Simulation summary

compound; space group; system; method; remark; result
SrZn3Ga; I4mm; -; r2SCAN meta-GGA; -; density of states within about 0.2 eV of the Fermi energy 0.407 states/eV per atom
K4SnPbSe2Te2; Pm; -; PET-OMat-S+D3(BJ) (machine-learned potential); -; ΔEf -0.83 eV/atom
stannite-type Ag2ZnSnS4; -; under biaxial strain of +0.5% in the (001) plane; r2SCAN meta-GGA; -; lowest zone-center optical phonon frequency (negative if imaginary) 44.63 cm^-1
Cs2BaCl4; I4/mmm; -; PBEsol+D3; -; average volume per atom 41.5 Å^3/atom
Ba2Sb; Fm-3m; -; rSCAN; -; "density of states within about 0.2 eV of the Fermi energy 0.712 states/eV per atom; average Fermi velocity 3.734 10⁵ m/s"
FeIr7; Fm-3m; under an applied pressure of 20 GPa; BEEF-vdW; "not the ground state; doubtful"; density of states within about 0.2 eV of the Fermi energy 0.987 states/eV per atom
CaPb3F8; Pm-3m; -; rSCAN; doubtful: it includes the strain energy of another functional's geometry; ΔEf -3.01 eV/atom
Hf3TiRu2Pt2Sb4; C2; -; SevenNet-l3i5 (machine-learned potential); -; ΔEf -0.79 eV/atom